Task: estimate the HLE16 result for VCoGe (F-43m) (remark: doubtful).
Answer: mean clamped-ion dielectric constant 37.12 and directionally averaged long-wavelength refractive index 6.092

Q: What does PBEsol give for SnZn4S5 (Imm2) (remark: doubtful)?
A: The mean clamped-ion dielectric constant is 7.367 and the directionally averaged long-wavelength refractive index is 2.714.

Q: What does PBEsol give for Na4H4TeSSe2 (Cm)?
A: The mean clamped-ion dielectric constant is 4.125 and the directionally averaged long-wavelength refractive index is 2.031.

Task: estimate the r2SCAN+D4 result for ordered Rb0.5Na0.5BeP (P4mm) (remark: doubtful).
Answer: mean clamped-ion dielectric constant 6.648 and directionally averaged long-wavelength refractive index 2.578

Task: estimate the r²SCAN result for Ba3GeS2O3 (R3m).
Answer: mean clamped-ion dielectric constant 3.886, directionally averaged long-wavelength refractive index 1.971 and optical birefringence (extraordinary minus ordinary) 0.141

Q: What does EV93 give for RbKPtH2 (R3m)?
A: The mean clamped-ion dielectric constant is 3.119, the directionally averaged long-wavelength refractive index is 1.766 and the optical birefringence (extraordinary minus ordinary) is -0.106.

Q: What does LDA give for K2TiH6 (P-62m)?
A: The mean clamped-ion dielectric constant is 4.367, the directionally averaged long-wavelength refractive index is 2.090 and the optical birefringence (extraordinary minus ordinary) is 0.352.

Task: estimate the r²SCAN result for ScCd3AlO6 (R3m) (remark: doubtful).
Answer: mean clamped-ion dielectric constant 4.449 and directionally averaged long-wavelength refractive index 2.109

Task: estimate the r²SCAN result for TlCdFBr2 (P21/m).
Answer: mean clamped-ion dielectric constant 3.808 and directionally averaged long-wavelength refractive index 1.951

Q: What does r2SCAN+D3(BJ)-ATM give for ordered Mg0.25Cd0.75S0.5Se0.5 (R3m)?
A: The mean clamped-ion dielectric constant is 5.447 and the directionally averaged long-wavelength refractive index is 2.334.

Task: estimate the r2SCAN+D3(BJ) result for ordered Mg0.2Cd0.8Te (Imm2).
Answer: mean clamped-ion dielectric constant 6.861 and directionally averaged long-wavelength refractive index 2.619

Task: estimate the PBEsol result for Ba2NF (R-3m) (at p = 8 GPa) (remark: doubtful).
Answer: mean clamped-ion dielectric constant 5.884 and directionally averaged long-wavelength refractive index 2.426

Task: estimate the r²SCAN result for ordered In0.4Ga0.2Al0.4As (I-4m2) (remark: doubtful).
Answer: mean clamped-ion dielectric constant 10.36 and directionally averaged long-wavelength refractive index 3.218

Q: What does PBEsol give for Sc2Ti2O7 (C2/m)?
A: The mean clamped-ion dielectric constant is 4.654 and the directionally averaged long-wavelength refractive index is 2.157.

Q: What does AK13 give for Al2Ga2GeO8 (C2/m)?
A: The mean clamped-ion dielectric constant is 3.114 and the directionally averaged long-wavelength refractive index is 1.765.

Q: What does PBEsol give for RbNa2H3 (Immm)?
A: The mean clamped-ion dielectric constant is 3.099 and the directionally averaged long-wavelength refractive index is 1.760.